| compound | space group | case | method | remark | result |
|---|---|---|---|---|---|
| clean Si(111)-2×2 with adatoms | - | reaction Ge2H6(g) → GeH3* + GeH3* (dissociative adsorption; GeH3 goes to the Si rest atom and GeH3 to the Si adatom) at an adatom and the nearest rest atom (bare Si and bare Si), 1.54 nm² cell | r2SCAN+rVV10 | - | difference in zero-point energy between the transition state and the adsorbed state -0.02 eV; difference in zero-point energy between the transition state and the separated reactants -0.02 eV; zero-point energy correction to the adsorption energy before reaction 0.00 eV; ZPE(product) − ZPE(separated reactants) 0.04 eV |
| single Li atom on free-standing ML 1H-MoS₂ with one empty S column | - | TS for passing through the sheet | r2SCAN+rVV10 | the path crosses beside the opening | atom–sheet distance, measured from the sheet's mid-plane 0.00 Å; Bader charge of Li 0.80 e; μ_Li (Hirshfeld) 0.01 Bohr magnetons; total magnetization 1 Bohr magnetons; r_min(Li–Mo) 2.16 Å; r_min(Li–S) 2.33 Å |
| the gas-phase dissociative electron attachment e⁻ + HfCl2(NH2)2 → HfCl(NH2)2 + Cl⁻ | - | - | r2SCAN-D4//ωB97X-D3(BJ) | not checked against measurements | thermochemical reaction threshold ΔE(0 K) 1.79 eV |
| clean Co(0001) single-crystal surface | - | ordered monolayer of the thiol C12H23F3S (R-SH → RS* + ½ H2, R = 12,12,12-trifluorododecyl), surface density 3.17 molecules per nm², 1 in each cell | r2SCAN+rVV10 on rev-vdW-DF2 geometries | this kind of calculation missed its lab check; such changes were mostly too negative | work-function modification Δϕ due to the coating -1.01 eV |
| 2H-MoS2 | P63/mmc | Ga on Mo's site | r2SCAN+rVV10 with HSE06 band edges | a charge may not be stable; a lower state may be missing; this method missed its lab check | (2-/3-) CTL above the VBM 1.44 eV; (2-/3-) CTL below the CBM 0.04 eV |
| gas-phase reaction of RuCl₂(CO)₂ with Si₂H₆ giving the oxidative-addition product Ru(SiH₃)₂Cl₂(CO)₂ | - | - | transition-state theory with Eckart tunneling on PW6B95-D3(BJ)//ωB97X-D3(BJ) | the same calculation in ωB97M-V missed its lab check on rates; needs a change of spin, so may be far slower; may be far slower at low pressure; a path in another spin may be far faster | log₁₀ k_∞ at 100 °C (triplet PES, k_∞ in cm³ molec⁻¹ s⁻¹) -22.3; log₁₀ k_∞ at 200 °C (triplet PES, k_∞ in cm³ molec⁻¹ s⁻¹) -20.6; log₁₀ k_∞ at 300 °C (triplet PES, k_∞ in cm³ molec⁻¹ s⁻¹) -19.4; log₁₀ k_∞ at 400 °C (triplet PES, k_∞ in cm³ molec⁻¹ s⁻¹) -18.5 |
| gas-phase conversion of MoOF₄ to MoO(NH₂NH)F₃ via protonolysis by N₂H₄ with release of HF | - | - | ωB97X-D3(BJ) | - | reacting Mo-F bond length in reactant 1 1.84 Å; Mayer bond index for the Mo-F bond that reacts in the first reactant 0.90; atomic charge of Mo in the first reactant from Hirshfeld population analysis 1.13 e; bond distance d(H–N) (reactant 2, reacting bond) 1.02 Å; Mayer bond order (MBO) of the reactive H–N bond in the second reactant 0.99 |
| cubic Laves phase LuAl₂ | Fd3̄m | r2SCAN lattice parameters and atomic positions | LAK + Boltzmann transport with a constant relaxation time | the same calculation in r2SCAN missed its lab check on Hall coefficients for a constant mean free path | ordinary Hall effect (OHE) coefficient at 295 K (weak field, negative for electrons) 3.75 ×10⁻¹⁰ m³/C |
| P at the Σ5 (310)[001] symmetric tilt grain boundary in fcc Cu | - | substituting for Cu 1.1 Å from the boundary plane, one solute atom per 0.81 nm² | r²SCAN | this method missed its lab check | E_seg vs. substitutional solute in bulk Cu (E_seg < 0: segregation favored) -0.76 eV |
| CoSi₂ (cobalt silicide) | - | close-packed B-type step (triangular microfacet) on the (111) surface, fluorite phase, monolayer step from vicinal (110), unreconstructed 4.3 Å terraces topped by an intact Si-Co-Si triple layer, edge termination ranked second in stability by PBEsol at the middle of the chemical potential range, its most undercoordinated atom Si with 3 neighbors, 1 extra Si per repeat unit beyond bulk and terraces | GGA-PBEsol | such dipoles came out smaller than the few measured ones | step dipole moment per repeat unit (positive when it reduces the work function) 0.103 D |
| reaction EtCpH* → (EtCp)* + H* on Al-terminated RuAl(100) | - | EtCpH: 1-ethylcyclopentadiene | optB88-vdW//rev-vdW-DF2 | the same calculation in rev-vdW-DF2 missed its lab check | energy barrier for the surface reaction from the adsorbed initial state 0.59 eV; transition-state energy relative to the gas-phase reactant -0.98 eV |
| bilayer of H-WSTe (S-W-Te from the bottom) on MoSe2 midway between AbA BcB and AbA CaC stacking | - | stacking listed bottom to top, anions in uppercase, layers strained to a common in-plane lattice constant | rev-vdW-DF2 | not checked against measurements; sensitive to the choice of valence shells | ΔE_tot w.r.t. AbA BcB stacking 21.72 meV per unit cell; interlayer spacing d (between the facing atomic planes) 3.165 Å |